First-principles data

GGA-PBEsol gives Ta4N2PAs [P-6m2] a formation energy of -0.79 eV per atom.